## ligand redistribution SiH2I2(g) + BBr3(g) → SiHBrI2(g) + BHBr2(g)
ωB97M-V//ωB97X-D3(BJ) results
remark: not checked against measurements
reaction enthalpy at 298 K: -22.4 kJ/mol
Gibbs energy of reaction at 100 °C and 1 bar: -27.1 kJ/mol
Gibbs energy of reaction at 200 °C and 1 bar: -28.0 kJ/mol
Gibbs energy of reaction at 300 °C and 1 bar: -28.9 kJ/mol
Gibbs energy of reaction at 400 °C and 1 bar: -29.7 kJ/mol

## protonolysis reaction WCl5F(g) + HF(g) → WCl4F2(g) + HCl(g)
CCSD(T)//ωB97X-D3(BJ) results
remark: the same calculation in ωB97M-V missed its lab check on transition metals' reaction enthalpies
reaction enthalpy at 298 K: -28.1 kJ/mol

## gas-phase insertion reaction of SiCl2 with Ti(CH3)Cl3 giving Ti(SiCl2CH3)Cl3
ωB97M-V//ωB97X-D3(BJ) results
remark: this method missed its lab check on transition metals' reaction enthalpies
reaction enthalpy at 298 K: -147.7 kJ/mol
Gibbs energy of reaction at 100 °C and 1 bar: -83.2 kJ/mol
Gibbs energy of reaction at 200 °C and 1 bar: -64.2 kJ/mol
Gibbs energy of reaction at 300 °C and 1 bar: -45.1 kJ/mol
Gibbs energy of reaction at 400 °C and 1 bar: -25.8 kJ/mol

## gas-phase reaction Ir(EtCp)(CO)2 + OH → Ir(cyclo[C(CHCH3)CHCHCHCH])(CO)2 + H2O
ωB97M-V//ωB97X-D3(BJ) results
remark: this method missed its lab check on transition metals' reaction enthalpies
reaction enthalpy at 298 K: -117.0 kJ/mol
Gibbs energy of reaction at 100 °C and 1 bar: -124.8 kJ/mol
Gibbs energy of reaction at 200 °C and 1 bar: -126.8 kJ/mol
Gibbs energy of reaction at 300 °C and 1 bar: -128.9 kJ/mol
Gibbs energy of reaction at 400 °C and 1 bar: -131.0 kJ/mol

## ligand redistribution AlH(C2H5)2(g) + BH3(g) → AlH2(C2H5)(g) + BH2CH2CH3(g)
CCSD(T)//ωB97X-D3(BJ) results
remark: not checked against measurements
reaction enthalpy at 298 K: -18.3 kJ/mol

## gas-phase ligand exchange via proton transfer MoF6 + CH3C(O)OH → Mo(CH3C(O)O)F5 + HF
PW6B95-D3(BJ)//ωB97X-D3(BJ) results
remark: the same calculation in ωB97M-V missed its lab check on transition metals' reaction enthalpies
reaction enthalpy at 298 K: 24.4 kJ/mol

## gas-phase abstraction Rh(MeCp)(chd) + CH3 → Rh(cyclo[CH2CHCHCHCHCH])(MeCp) + CH4, chd: 1,3-cyclohexadiene
PBE0-D3(BJ)//ωB97X-D3(BJ) results
remark: the same calculation in ωB97M-V missed its lab check on transition metals' reaction enthalpies
reaction enthalpy at 298 K: -90.8 kJ/mol

## ligand redistribution WH3Cl2(g) + SiH4(g) → WH4Cl(g) + SiH3Cl(g)
r²SCAN-D4//ωB97X-D3(BJ) results
remark: not checked against measurements; strong spin-orbit coupling is left out
reaction enthalpy at 298 K: 69.4 kJ/mol